Simulation summary

cubic BN, H–vacancy defect pair (Hᵢ–V_B), charge 0, spin 1, about C3v symmetry, nucleus: B with 4 N at 1.56 Å, 2.89 Å from the atom with the most spin, mean of 3 alike by DD-PBE0 on HSE06 geometries => isotropic ¹¹B hyperfine coupling constant -1.14 MHz, dipolar hyperfine coupling T of ¹¹B (A∥ = a_iso + 2T) 0.37 MHz, ¹¹B nuclear quadrupole coupling eQV_zz/h -0.01 MHz, local spin population from Voronoi analysis -0.002 electrons